Calculated properties

## W$_6$Si$_3$C$_2$N in P2
GGA-PBEsol results
bulk modulus: 270 GPa

## KLi$_2$LaI$_6$ in R3
MACE-MPA-0 (machine-learned potential) results
bulk modulus: 13 GPa

## ZrSnSiGeO$_8$ in I$\bar{4}$m2
HSE results
bulk modulus: 211 GPa

## Ti$_2$TaRu$_3$ in Cmmm
PET-OMat-S (machine-learned potential) results
bulk modulus: 219 GPa

## SrFeN2 in Cmce
PET-OMat-S (machine-learned potential) results
bulk modulus: 87 GPa

## Pd$_4$Cu$_5$ in I4/mmm
GGA-PBEsol results
bulk modulus: 182 GPa

## PtCo8 in I4/mmm
PET-OMat-S (machine-learned potential) results
bulk modulus: 169 GPa

## ordered Mg$_{0.5}$Zn$_{1.5}$GeO$_4$ in R$\bar{3}$m
rigid-ion Morse (force field) results
bulk modulus: 180 GPa